Simulation summary

Q: What does DFT-PBEsol give for NaAlPo2 (I4/mcm, tetragonal)?
A: The elastic stiffness c11 is 25.93 GPa, the elastic stiffness c12 is 26.46 GPa, the elastic stiffness c13 is 12.39 GPa, the elastic stiffness c33 is 69.23 GPa and the elastic stiffness c44 is 12.11 GPa.

Q: What does MACE-MPA-0 (machine-learned potential) give for Pb3Ta2O8 (R-3m, rhombohedral) (remark: doubtful: the cell is unstable against strain in DFT)?
A: The elastic stiffness c11 is 78.09 GPa, the elastic stiffness c12 is 68.41 GPa, the elastic stiffness c13 is 70.95 GPa, the elastic stiffness c33 is 181.3 GPa and the elastic stiffness c44 is -25.16 GPa.

Q: What does SevenNet-l3i5 (machine-learned potential) give for LaNiAl3 (I-4m2, tetragonal) (remark: doubtful: the cell is unstable against strain in DFT)?
A: The elastic stiffness c11 is 118.1 GPa, the elastic stiffness c12 is 58.66 GPa, the elastic stiffness c13 is 72.10 GPa, the elastic stiffness c33 is 112.5 GPa and the elastic stiffness c44 is -0.94 GPa.

Q: What does PET-OMat-S (machine-learned potential) give for YLaInSn (F-43m, cubic) (remark: doubtful: the cell is unstable against strain in DFT)?
A: The elastic stiffness c11 is 46.12 GPa, the elastic stiffness c12 is 55.58 GPa and the elastic stiffness c44 is 23.88 GPa.

Task: estimate the DFT-PBEsol result for VPt2Ga (Fm-3m, cubic) (remark: doubtful: the cell is unstable against strain in DFT).
Answer: elastic stiffness c11 141.7 GPa, elastic stiffness c12 246.0 GPa and elastic stiffness c44 63.06 GPa

Task: estimate the SevenNet-l3i5 (machine-learned potential) result for GeTl2Se2O8 (R-3m).
Answer: elastic stiffness c11 36.26 GPa, elastic stiffness c12 43.44 GPa, elastic stiffness c13 9.24 GPa, elastic stiffness c33 21.60 GPa and elastic stiffness c44 -8.25 GPa

Task: estimate the optPBE-vdW result for NaMg4PAs2 (P4/mmm, tetragonal) (remark: doubtful: the cell is unstable against strain in DFT).
Answer: elastic stiffness c11 87.07 GPa, elastic stiffness c12 13.60 GPa, elastic stiffness c13 7.89 GPa, elastic stiffness c33 51.83 GPa and elastic stiffness c44 -17.58 GPa

Task: estimate the MACE-MPA-0 (machine-learned potential) result for Ni2SnSb (R-3m, rhombohedral).
Answer: elastic stiffness c11 127.9 GPa, elastic stiffness c12 81.44 GPa, elastic stiffness c13 85.71 GPa, elastic stiffness c33 77.82 GPa and elastic stiffness c44 20.01 GPa

Task: estimate the PET-OMat-S (machine-learned potential) result for Ti3Mo2Al (P4/mmm, tetragonal).
Answer: elastic stiffness c11 194.3 GPa, elastic stiffness c12 122.1 GPa, elastic stiffness c13 102.4 GPa, elastic stiffness c33 187.8 GPa and elastic stiffness c44 -0.82 GPa

Q: What does HSE12s give for BiAg2GaS4 (I-4, tetragonal) (remark: doubtful: the cell is unstable against strain in DFT)?
A: The elastic stiffness c11 is 62.54 GPa, the elastic stiffness c12 is 46.88 GPa, the elastic stiffness c13 is 48.36 GPa, the elastic stiffness c33 is 68.46 GPa and the elastic stiffness c44 is -9.69 GPa.

Q: What does PET-OMat-S (machine-learned potential) give for LaSc2In3 (P4/mmm)?
A: The elastic stiffness c11 is 55.11 GPa, the elastic stiffness c12 is 61.97 GPa, the elastic stiffness c13 is 53.56 GPa, the elastic stiffness c33 is 74.28 GPa and the elastic stiffness c44 is 50.79 GPa.

Q: What does PET-MAD-S 1.6 (machine-learned potential) give for Ti3Cu (I4/mmm) (remark: doubtful: the cell is unstable against strain in DFT)?
A: The elastic stiffness c11 is 123.2 GPa, the elastic stiffness c12 is 126.2 GPa, the elastic stiffness c13 is 87.23 GPa, the elastic stiffness c33 is 166.7 GPa and the elastic stiffness c44 is 62.73 GPa.